Simulation summary

[ωB97M-V/SMD//B3LYP-D4] Al–As bond cleavage in Al(OH)₂(H₂O)-AsH₂ (a cluster model of AlAs) by HCl in aqueous solution, 3 extra explicit H2O, [preassociated etchant] = 1 M, direct route, no adduct (remark: this method missed its lab check; includes the metal's uptake of water; the metal may hold too few waters): electronic energy of the reactant complex relative to the separated reactants = -84.3 kJ/mol, electronic energy of the first transition state relative to the separated reactants (H transfer) = -24.3 kJ/mol, electronic energy of the intermediate relative to the separated reactants (with the bond whole and no new group other than water on the metal) = -129.5 kJ/mol, electronic energy of the second transition state relative to the separated reactants (Al-Cl forms and Al-As breaks) = -93.2 kJ/mol, electronic energy of the product complex relative to the separated reactants = -140.9 kJ/mol
[ωB97M-V/SMD//B3LYP-D4] aq. H₂SO₅ oxidation of Ge(OH)₃-SiH₃ (Ge-Si bond, SiGe cluster model), 3 additional explicit water molecules, 1 M preassociated etchant, stepwise oxidation (remark: this method missed its lab check): electronic energy of the reactant complex relative to the separated reactants = -54.8 kJ/mol, electronic energy of the first transition state relative to the separated reactants (Si-O forms, Ge-Si breaks and 2 H transfers) = 7.3 kJ/mol, electronic energy of the intermediate relative to the separated reactants (with the bond broken and nothing in its place) = -92.6 kJ/mol, electronic energy of the second transition state relative to the separated reactants (Ge-O forms, O-O breaks and 2 H transfers) = -15.5 kJ/mol, electronic energy of the product complex relative to the separated reactants = -505.8 kJ/mol
[ωB97M-V/SMD//B3LYP-D4] Ga–O bond cleavage in GaF₂(H₂O)-OGa(OH)₂(H₂O) (a cluster model of Ga₂O₃) by HF in aqueous solution, 3 added explicit waters, c(etchant) = 1 mol/L, via initial addition of the new group to the metal (remark: this method missed its lab check; includes the metal's uptake of water; the metal may hold too few waters; forms with a further bridge, which can be much lower, were left out): electronic energy of the reactant complex relative to the separated reactants = -119.9 kJ/mol, electronic energy of the first transition state relative to the separated reactants (Ga-F forms and H transfer) = -80.3 kJ/mol, electronic energy of the intermediate relative to the separated reactants (with the bond whole and a new group other than water on the metal) = -133.2 kJ/mol
[ωB97M-V/SMD//B3LYP-D4] wet-etch step in which aqueous OH⁻ breaks the Ga-O bond of the Ga₂O₃ cluster model GaCl₂(H₂O)-OGa(OH)₂(H₂O), 1 M etchant, +3 explicit H2O, hydrolytic cleavage (remark: this method missed its lab check; includes the metal's uptake of water; the metal may hold too few waters; forms with a further bridge, which can be much lower, were left out): electronic energy of the reactant complex relative to the separated reactants = -154.8 kJ/mol, electronic energy of the transition state relative to the separated reactants (Ga-O breaks) = -128.3 kJ/mol, electronic energy of the product complex relative to the separated reactants = -144.0 kJ/mol
[ωB97M-V/SMD//B3LYP-D4] reaction SiH₂F-SiH₃ + NH₂O⁻ (Si-Si cleavage, aqueous, Si cluster model), associative pathway, 3 additional explicit waters, etchant concentration 1 mol/L (remark: this method missed its lab check): electronic energy of the reactant complex relative to the separated reactants = -27.0 kJ/mol, electronic energy of the first intermediate relative to the separated reactants (adduct) = -92.7 kJ/mol, electronic energy of the second transition state relative to the separated reactants (Si-O forms) = -60.7 kJ/mol, electronic energy of the second intermediate relative to the separated reactants (adduct) = -69.4 kJ/mol, electronic energy of the third transition state relative to the separated reactants (Si-Si breaks) = -60.0 kJ/mol, electronic energy of the third intermediate relative to the separated reactants (with the bond broken and a new group on the center) = -98.1 kJ/mol
[ωB97M-V/SMD//B3LYP-D4] aqueous hydrolysis of the germanium model compound Ge(GeH₃)(OH)₂-GeH₃ at the Ge-Ge bond, no added explicit waters, c(etchant) = 1 mol dm⁻³, adduct-free direct pathway (remark: this method missed its lab check): electronic energy of the reactant complex relative to the separated reactants = -18.2 kJ/mol, electronic energy of the transition state relative to the separated reactants (Ge-O forms, Ge-Ge breaks and H transfer) = 134.3 kJ/mol, electronic energy of the product complex relative to the separated reactants = -22.6 kJ/mol
[ωB97M-V/SMD//B3LYP-D4] cleavage by HF jointly with H₃O⁺ in water of the Si-O bond linking Si(OH)₃ and OSi(CH₃)₃ in a cluster model of a silylated oxide or low-k film, 3 additional explicit water molecules, 1 M preassociated etchant, associative pathway (remark: this method missed its lab check): electronic energy of the reactant complex relative to the separated reactants = -47.2 kJ/mol, electronic energy of the first transition state relative to the separated reactants (Si-F forms and 3 H transfers) = -15.6 kJ/mol, electronic energy of the first intermediate relative to the separated reactants (adduct) = -60.8 kJ/mol, electronic energy of the second transition state relative to the separated reactants (H transfer) = -29.7 kJ/mol, electronic energy of the second intermediate relative to the separated reactants (adduct) = -40.1 kJ/mol, electronic energy of the third transition state relative to the separated reactants (H transfer) = -38.2 kJ/mol
[ωB97M-V/SMD//B3LYP-D4] aqueous reaction in which H₂SO₅ oxidizes SiF₃-H at its Si–H bond, 3 additional explicit water molecules, 1 M preassociated etchant, stepwise oxidation (remark: this method missed its lab check): electronic energy of the reactant complex relative to the separated reactants = -14.9 kJ/mol, electronic energy of the first transition state relative to the separated reactants (Si-O forms and H transfer) = 9.4 kJ/mol, electronic energy of the intermediate relative to the separated reactants (adduct) = -3.4 kJ/mol, electronic energy of the second transition state relative to the separated reactants (H-O forms, Si-H breaks, O-O breaks and H transfer) = 54.4 kJ/mol, electronic energy of the product complex relative to the separated reactants = -488.6 kJ/mol
[ωB97M-V/SMD//B3LYP-D4] Si-O bond-breaking step in wet etching of low-k SiCOH (modeled by the Si(CH₃)(OH)₂-OSiH₃ cluster) by H₃PO₄ in water, cluster-continuum, 1 added explicit waters, etchant at 1 M, addition–elimination via an adduct (remark: this method missed its lab check): electronic energy of the reactant complex relative to the separated reactants = -50.3 kJ/mol, electronic energy of the first transition state relative to the separated reactants (Si-O forms and H transfer) = 33.4 kJ/mol, electronic energy of the intermediate relative to the separated reactants (adduct) = -0.3 kJ/mol, electronic energy of the second transition state relative to the separated reactants (Si-O breaks) = 1.7 kJ/mol, electronic energy of the product complex relative to the separated reactants = -42.5 kJ/mol
[ωB97M-V/SMD//B3LYP-D4] hydrolysis of the In–As bond in the InAs cluster model In(OH)₂(H₂O)-AsH₂ by H2O in aqueous solution, hydrolysis in pure water, 4 additional explicit water molecules (remark: this method missed its lab check; includes the metal's uptake of water; the metal may hold too few waters): electronic energy of the reactant complex relative to the separated reactants = -74.4 kJ/mol, electronic energy of the first transition state relative to the separated reactants (H transfer) = 39.4 kJ/mol, electronic energy of the intermediate relative to the separated reactants (with the bond whole and no new group other than water on the metal) = -18.5 kJ/mol, electronic energy of the second transition state relative to the separated reactants (In-As breaks) = -17.0 kJ/mol, electronic energy of the product complex relative to the separated reactants = -20.3 kJ/mol
[ωB97M-V/SMD//B3LYP-D4] the aqueous cleavage of the W-N bond of WO2(OH)-NHWO2OH (a cluster model of the oxidised surface of a nitride of W) by HF, 3 further explicit waters, etchant at 1 mol/L, a path on which the metal first binds the new group (remark: this method missed its lab check; includes the metal's uptake of water; the metal may hold too few waters; forms with a further bridge, which can be much lower, were left out): electronic energy of the reactant complex relative to the separated reactants = -118.0 kJ/mol, electronic energy of the first transition state relative to the separated reactants (W-F forms) = -100.2 kJ/mol, electronic energy of the intermediate relative to the separated reactants (with the bond whole and a new group other than water on the metal) = -102.2 kJ/mol, electronic energy of the second transition state relative to the separated reactants (W-N breaks and H transfer) = -98.4 kJ/mol, electronic energy of the product complex relative to the separated reactants = -198.8 kJ/mol
[ωB97M-V/SMD//B3LYP-D4] Si–Si cleavage step in silicon wet etching by aqueous HF with H₃O⁺ (cluster model SiHF₂-SiH₃), 3 additional explicit water molecules, 1 M preassociated etchant, associative pathway (remark: this method missed its lab check): electronic energy of the reactant complex relative to the separated reactants = -28.4 kJ/mol, electronic energy of the first transition state relative to the separated reactants (Si-F forms) = -25.1 kJ/mol, electronic energy of the intermediate relative to the separated reactants (adduct) = -35.3 kJ/mol, electronic energy of the second transition state relative to the separated reactants (Si-Si breaks and H transfer) = 47.6 kJ/mol, electronic energy of the product complex relative to the separated reactants = -157.0 kJ/mol